PW91 gives Cu3Rh (R-3m) (at the lattice parameters of Ru3Rh) an average DOS within approximately ±0.2 eV of the Fermi level of 0.758 states/eV per atom and a mean Fermi speed of 3.996 10⁵ m/s.

DFT (PBE) predicts that ZrTa3C4 (R-3m) has an average DOS within approximately ±0.2 eV of the Fermi level of 0.281 states/eV per atom.

DFT (PBEsol) predicts that TiNbPt4Al2 (P4/mmm) has an average DOS within approximately ±0.2 eV of the Fermi level of 0.858 states/eV per atom.

DFT (PBE) predicts that Cu3PAs (P-6m2) (at 4 GPa) has an average DOS within approximately ±0.2 eV of the Fermi level of 0.732 states/eV per atom.

DFT (r2SCAN) predicts that La2Mn3AuSi4 (P-4m2) has an average DOS within approximately ±0.2 eV of the Fermi level of 0.341 states/eV per atom, a spin polarization around the Fermi energy of -12.20 % and a maximum local spin moment of 3.791 Bohr magnetons.

DFT (PBEsol) gives Nb4W2C3 (C2/m) an average DOS within approximately ±0.2 eV of the Fermi level of 0.418 states/eV per atom.

DFT (PBEsol) predicts that ZrTiCrN3 (P3m1) (at the lattice parameters of ZrTiMoN3) has an average DOS within approximately ±0.2 eV of the Fermi level of 0.406 states/eV per atom, a spin polarization around the Fermi energy of 3.34 % and a maximum local spin moment of 2.030 Bohr magnetons.

DFT (LDA) predicts that Fe2PtNi (Pmm2) (-0.5% biaxial strain in the (010) plane) has an average DOS within approximately ±0.2 eV of the Fermi level of 0.900 states/eV per atom, a mean Fermi speed of 2.890 10⁵ m/s, a spin polarization around the Fermi energy of -29.23 %, a maximum local spin moment of 2.579 Bohr magnetons, a strain energy of 0.890 meV atom⁻¹ and a mean in-plane stress σ_∥ (positive = tensile) of -2.430 GPa.

DFT (PBE) predicts that AuInSn2 (P-3m1) has an average DOS within approximately ±0.2 eV of the Fermi level of 0.373 states/eV per atom and a mean Fermi speed of 9.278 10⁵ m/s.

DFT (r2SCAN) predicts that L12 Fe3Pt ((001)-plane biaxial strain: +2%) has an average DOS within approximately ±0.2 eV of the Fermi level of 0.740 states/eV per atom, a mean Fermi speed of 3.504 10⁵ m/s, a spin polarization around the Fermi energy of -62.94 %, a maximum local spin moment of 3.071 Bohr magnetons, a strain energy of -11.86 meV atom⁻¹ and a mean in-plane stress σ_∥ (positive = tensile) of -3.775 GPa. When unstrained Fe3Pt (Cu3Au type, Pm-3m) is measured, the ordered moment is 2.7 μB (for Fe, 4.2 K, atomically ordered).

DFT (PBE) predicts that Sr2ZrRuO6 (C2/m) (uniaxial [001] strain of -0.8%) has an average DOS within approximately ±0.2 eV of the Fermi level of 0.272 states/eV per atom, a spin polarization around the Fermi energy of -98.87 %, a maximum local spin moment of 1.408 Bohr magnetons, a strain energy of 0.587 meV atom⁻¹ and a uniaxial stress (tension positive) of -1.631 GPa.

WC+SOC predicts that Cu (I4/mmm) has an average DOS within approximately ±0.2 eV of the Fermi level of 0.313 states/eV per atom and a mean Fermi speed of 10.73 10⁵ m/s.